Simulation summary

[rVV10] triclinic Pd₂SeTeS₂ (P1, #1): mean nearest-neighbour distance of Te = 2.525 angstrom
[r2SCAN+D3(BJ)] monoclinic Ga₂Te₄S (C2/m, #12): mean nearest-neighbour distance of Te = 2.607 angstrom, mean nearest-neighbour distance of S = 2.762 angstrom